{"compound": "lithium cobalt fluoride (LiCoF₄)", "space_group": "P2₁/c", "method": "r2SCAN+U", "theoretical density [g/cm^3]": 3.69, "formation energy with respect to competing phases [meV/atom]": -21}
{"compound": "TiO2", "space_group": "P-3m1", "method": "DFT-r2SCAN", "theoretical density [g/cm^3]": 4.24, "formation energy with respect to competing phases [meV/atom]": 118, "E_coh per atom [eV atom⁻¹]": 6.66, "observed": "TiO2 (rutile, P42/mnm): density 4.26 g/cm³ (white pigment), cohesive energy 6.63 eV per atom"}
{"compound": "Li2MnHfF8", "space_group": "I-4", "method": "r2SCAN+U", "theoretical density [g/cm^3]": 5.12, "formation energy with respect to competing phases [meV/atom]": -8}
{"compound": "lithium oxide", "space_group": "P6₃mc", "method": "DFT-r2SCAN", "theoretical density [g/cm^3]": 2.06, "formation energy with respect to competing phases [meV/atom]": 64, "E_coh per atom [eV atom⁻¹]": 3.92, "observed": "Li2O (Fm-3m): density 2013 kg/m³, or 2.013 g/cm³ (298 K); Li2O (cubic, Fm-3m): cohesive energy 4.04 eV per atom (atomization enthalpy at 298 K, thermochemical cycle)"}
{"compound": "sodium platinum aluminum oxide (NaPt₂AlO₆)", "space_group": "C2/m", "method": "r2SCAN+rVV10", "theoretical density [g/cm^3]": 7.03, "formation energy with respect to competing phases [meV/atom]": 30, "E_coh per atom [eV atom⁻¹]": 4.95}
{"compound": "MnSe", "space_group": "P4/nmm", "method": "DFT-PBE", "theoretical density [g/cm^3]": 5.12, "E_coh per atom [eV atom⁻¹]": 3.67, "D(EF) [per eV per atom]": 0.25, "observed": "MnSe (Fm-3m): density 5.45 g/cm³, cohesive energy 680 kJ/mol (heats of formation)"}
{"compound": "GdTi2Ni3Sn3", "space_group": "P3m1", "method": "DFT-r2SCAN", "theoretical density [g/cm^3]": 7.68, "formation energy with respect to competing phases [meV/atom]": 41, "E_coh per atom [eV atom⁻¹]": 4.69, "D(EF) [per eV per atom]": 0.45}
{"compound": "PbBi₂O₄Br₂", "space_group": "Cmce", "method": "r2SCAN+rVV10", "theoretical density [g/cm^3]": 7.58, "formation energy with respect to competing phases [meV/atom]": 254, "E_coh per atom [eV atom⁻¹]": 3.46, "D(EF) [per eV per atom]": 0.12}